DFT results

- Hf2NbVN4 in C2/m, -1.6% uniaxial strain along [010]: PBEsol total magnetic moment per atom 0.04 Bohr magnetons per atom
- SnGeSi2O8 in Cmmm, at 10 GPa: rigid-ion Morse (force field) average volume per atom 9.1 Å^3/atom
- Ag₃AsO₄ in P4̄3n, lattice parameters set to Ag₃PO₄ values: PBEsol DOS within ~0.4 eV of E_F 0.305 states/eV per atom
- Cr3Si-type AsV₃, biaxially strained by +1.5% in the (110) plane: PET-OMat-S (machine-learned potential) lowest Γ-point phonon frequency excluding acoustic modes (imaginary reported as negative) 141.2 cm-1
- N₂RuZr in P4/mmm: PBEsol DOS within ~0.2 eV of E_F 0.740 states/eV per atom, average Fermi velocity 3.293 10⁵ m/s, spin polarisation near the Fermi level -24.70 %, polycrystalline shear modulus in the Voigt-Reuss-Hill approximation 84.00 GPa, Young's modulus (Voigt–Reuss–Hill average) 229.8 GPa, elastic stiffness coefficient c11 419.2 GPa
- CSn in P6₃mc: HSE06@PBE calculated bandgap 1.60 eV
- CdF₆Si in P4/mmm: rev-vdW-DF2 (remark: doubtful) c-axis length 8.645 Å
- O₆Pb₂ScTa in Pmm2: LAK CBM effective mass 0.36 m_0